| formula | space group | case | method | remark | ΔV_rel (q = +2, E_F = E_V) [Å^3] | relaxation volume (charge state +2, electron reservoir at the CBM) [Å^3] | linear strain dependence of the formation energy under in-plane biaxial tension on (001), defect charge +2, Fermi level pinned at the valence band edge [meV/%] | rate of change of the formation energy with uniaxial-stress tensile strain along [100], q = +2, Fermi energy at the valence band edge, lowest value over orientations [meV/%] | max. dE_f/dε over orientations (uniaxial stress ∥ [100], tensile ε > 0, q = +2, E_F = E_VBM) [meV/%] |
|---|---|---|---|---|---|---|---|---|---|
| 4H-carborundum | No. 186 | P_Si-Nᵢ complex, energetically preferred configuration in each charge state | r2SCAN | the pair may not be bound; not checked against measurements | 8.5 | 9.2 | -312 | -194 | -30 |